First-principles data

As vacancy with extra N near the Ga-terminated GaAs(001)/Al2O3 interface, 1.7 Å beneath interface 1 in GaAs, upper cation-terminated (001) GaAs–Al2O3 interface by TASK (remark: one site in one model; shallow levels aren't counted) → preferred charge state in the p-type limit (Fermi level at the GaAs VBM) 0.00 e, most stable defect charge when the Fermi energy is at the bottom of the GaAs conduction band -1 e